* Ag2NiSn, (100) film, about 9 Å thick (on the ordered crystal's own axes), with Co for the outermost Ni: GGA-PBE density of states N(E) averaged over approximately EF ± 0.2 eV 0.738 states/eV per atom, electron spin polarization in an energy window around EF -27.23 %, max. atomic spin moment ms 1.298 μ_B
* EuO, (110) film, about 9 Å thick, with Ce for the outermost Eu: GGA-PBEsol density of states N(E) averaged over approximately EF ± 0.2 eV 1.687 states/eV per atom, electron spin polarization in an energy window around EF 82.91 %, max. atomic spin moment ms 6.526 μ_B
* (110) RhCuAl2 surface in No. 123, slab thickness = 6.3 Å: RPBE density of states N(E) averaged over approximately EF ± 0.2 eV 0.444 states/eV per atom
* (001) C11b NbSi2 surface in No. 139, slab thickness = 4.1 Å: GGA-PBEsol density of states N(E) averaged over approximately EF ± 0.2 eV 0.761 states/eV per atom
* HfTiC in Cmmm, (010) surface, 7.6 Å film: GGA-PBEsol density of states N(E) averaged over approximately EF ± 0.2 eV 0.895 states/eV per atom
* W4Mo in Fmmm, (010) surface, 4.5 Å film: GGA-PBE (remark: doubtful) density of states N(E) averaged over approximately EF ± 0.2 eV 1.053 states/eV per atom
* W in No. 229: PW91 density of states N(E) averaged over approximately EF ± 0.2 eV 0.457 states/eV per atom, mean Fermi velocity ⟨vF⟩ 8.292 10⁵ m/s
* (001) Sn surface in No. 64, slab thickness = 6.5 Å: r²SCAN (remark: doubtful) density of states N(E) averaged over approximately EF ± 0.2 eV 0.541 states/eV per atom
* CoNiGeSi in Pmm2, (110) surface, 4.4 Å film: r²SCAN density of states N(E) averaged over approximately EF ± 0.2 eV 0.763 states/eV per atom
* CoNiSi4 in No. 123: LDA density of states N(E) averaged over approximately EF ± 0.2 eV 0.207 states/eV per atom
* VNbO4 in P-421m, (100) surface, 9.4 Å film: GGA-PBE density of states N(E) averaged over approximately EF ± 0.2 eV 0.405 states/eV per atom, electron spin polarization in an energy window around EF 99.84 %, max. atomic spin moment ms 1.862 μ_B
* bcc Hg: r2SCAN+D3(BJ) density of states N(E) averaged over approximately EF ± 0.2 eV 0.191 states/eV per atom, mean Fermi velocity ⟨vF⟩ 10.02 10⁵ m/s